{"formula": "Co₃Ag₂Al₃", "sg": "#5", "xc": "r²SCAN", "lattice constant a [Å]": 5.429, "lattice constant b [Å]": 11.44, "lattice constant c [Å]": 4.428}
{"formula": "CaNiAgGe", "sg": "#129", "case": "(100) facet, 3.9 Å thick film", "xc": "PBEsol", "work function [eV]": 4.07}
{"formula": "FeSbSe", "sg": "P21/c", "case": "(010) surface, 6.0 Å film", "xc": "PBEsol", "surface energy [J/m²]": 1.13}
{"formula": "Ti₂GeN", "sg": "#166", "case": "gallium substituting for germanium, substituted fraction x = 1/7", "xc": "r²SCAN", "density of states within about 0.4 eV of the Fermi level [states/eV per atom]": 0.619}
{"formula": "TaFe", "sg": "Pm-3m", "case": "(110) surface, 4.3 Å film", "xc": "PBEsol+DMFT", "largest lasting moment of a d shell in the paramagnet [μB]": 0.216, "largest instantaneous moment of a d shell [μB]": 1.759, "mass enhancement of the quasiparticles": 1.242}
{"formula": "ordered Mg₀.₅Zn₀.₅O", "sg": "#26", "case": "(010) facet, 16.8 Å thick film", "xc": "HSE06@PBE", "ionization energy [eV]": 6.54}
{"formula": "chalcopyrite silver indium selenide", "case": "silicon substituting for indium, substituted fraction x = 1/10", "xc": "PET-MAD-S 1.6 (machine-learned potential)", "substitution energy [eV]": 0.99}
{"formula": "TaMnPd₆", "sg": "#123", "xc": "BEEF-vdW", "density of states within about 0.4 eV of the Fermi level [states/eV per atom]": 0.383, "spin polarisation near the Fermi level [%]": 21.99, "largest spin moment on one atom [μB]": 4.037}
{"formula": "HfS₃ (hafnium trisulfide)", "sg": "#11", "case": "gallium substituting for hafnium, substituted fraction x = 1/8", "xc": "r2SCAN+rVV10", "net spin moment of the cell [μB]": 1, "largest spin moment on one atom [μB]": 0.142}
{"formula": "ZrVS₄", "sg": "#7", "case": "(010) facet, 6.0 Å thick film", "xc": "r2SCAN+SOC", "electron affinity [eV]": 5.49}
{"formula": "Ca6AgGa5", "sg": "Cmmm", "case": "(010) surface, 7.7 Å film", "xc": "PET-OMat-S (machine-learned potential)", "surface energy [J/m²]": 0.64}
{"formula": "Co2Si-type Pd₂Sn", "case": "titanium substituting for tin, substituted fraction x = 1/8", "xc": "PBEsol", "substitution energy [eV]": -0.11}
{"formula": "Sr₃Mg₂Cu₂As₄", "sg": "#164", "case": "scandium substituting for magnesium, substituted fraction x = 1/8", "xc": "r2SCAN+SOC", "computed widest gap near the Fermi level [eV]": 0.322, "computed gap between filled and empty levels [eV]": 0.000}
{"formula": "ordered In₀.₁₂₅Ga₀.₈₇₅Te₀.₁₂₅Se₀.₈₇₅", "sg": "#156", "case": "neutral vacant selenium site (site 6 of 7), 48-atom supercell, referenced to the pure elements", "xc": "HSE06+D3(BJ)", "remark": "doubtful: it includes the strain energy of another functional's geometry", "formation energy [eV]": 3.85}
{"formula": "ordered Cd₀.₂Zn₀.₈Te", "sg": "#8", "case": "(010) facet, 4.3 Å thick film", "xc": "r²SCAN", "electron affinity [eV]": 2.90}
{"formula": "Mg3RhPt2In3", "sg": "P-62m", "xc": "HSE06", "computed band gap [eV]": 0.00}
{"formula": "ZrNiGe", "sg": "#186", "xc": "r²SCAN", "density of states within about 0.2 eV of the Fermi level [states/eV per atom]": 0.249}
{"formula": "MgSn2", "sg": "R32", "case": "In substituting for Mg, 1 in 8", "xc": "PBEsol", "lattice constant a [Å]": 5.684, "lattice constant c [Å]": 15.94, "mean distance from the doped site to its 12 nearest neighbours [Å]": 3.290, "change in volume per atom [%]": 0.777}
{"formula": "Sc3CoIn2", "sg": "P4/mmm", "case": "neutral Co vacancy, 24-atom cell, from the pure elements", "xc": "PET-OMat-S (machine-learned potential)", "formation energy [eV]": 1.23}
{"formula": "IrCo₂Pt", "sg": "#129", "case": "gallium substituting for platinum, substituted fraction x = 1/8", "xc": "PBEsol+DMFT", "largest lasting moment of a d shell in the paramagnet [μB]": 0.887, "largest instantaneous moment of a d shell [μB]": 1.683}
{"formula": "PbAt₂", "sg": "#12", "case": "tellurium substituting for astatine, substituted fraction x = 1/24", "xc": "HSE06", "remark": "doubtful: it includes the strain energy of another functional's geometry", "substitution energy [eV]": 2.22}
{"formula": "CsGaS₃", "sg": "#14", "case": "neutral vacant gallium site, calculated in a cell of 40 atoms", "xc": "r²SCAN", "net spin moment of the cell [μB]": 1, "largest spin moment on one atom [μB]": 0.389}
{"formula": "MgVO₂", "sg": "#141", "case": "strontium substituting for magnesium, substituted fraction x = 1/8", "xc": "r²SCAN", "net spin moment of the cell [μB]": 0.000, "largest spin moment on one atom [μB]": 2.341}
{"formula": "YSc₃Al₄O₁₂", "sg": "#6", "xc": "LDA", "remark": "doubtful: it includes the strain energy of another functional's geometry", "formation energy [eV per atom]": -3.68}
{"formula": "Ca₃Mg₄", "sg": "#176", "case": "neutral vacant calcium site, supercell of 28 atoms, under magnesium-rich conditions", "xc": "r²SCAN", "formation energy [eV]": 0.88}
{"formula": "ordered HfS₀.₆SeTe₀.₄", "sg": "#156", "case": "neutral native selenium interstitial, calculated in a cell of 45 atoms", "xc": "r2SCAN+D3(BJ)", "largest shift of a host atom [Å]": 2.379}
{"formula": "SrSnS2", "sg": "Pmn21", "case": "(100) surface, 8.3 Å film", "xc": "PBEsol", "computed smallest direct gap [eV]": 1.367}
{"formula": "Ag₂Au₃In", "sg": "#5", "xc": "r²SCAN", "volume [Å³ per atom]": 18.1}
{"formula": "Na₂NiPbO₄", "sg": "#10", "case": "neutral hydrogen in an interstitial position, calculated in a cell of 32 atoms", "xc": "r2SCAN+rVV10", "net spin moment of the cell [μB]": 8.944, "largest spin moment on one atom [μB]": 1.683}
{"formula": "CrCu₇", "sg": "#225", "case": "nickel substituting for copper (next to 2 Cr and 10 Cu), substituted fraction x = 1/28", "xc": "r²SCAN", "lattice constant a [Å]": 7.249, "mean distance from the doped site to its 12 nearest neighbours [Å]": 2.550, "change in volume per atom [%]": -0.461}
{"formula": "PbCd₃S₄", "sg": "#6", "case": "neutral vacant lead site, calculated in a cell of 32 atoms", "xc": "HSE06", "computed widest gap near the Fermi level [eV]": 1.938, "computed gap between filled and empty levels [eV]": 1.938}
{"formula": "MgCd₃Hg₂Te₆", "sg": "#156", "case": "silver substituting for cadmium (site 1 of 3), substituted fraction x = 1/9", "xc": "LDA", "remark": "doubtful: it includes the strain energy of another functional's geometry", "substitution energy [eV]": 1.12}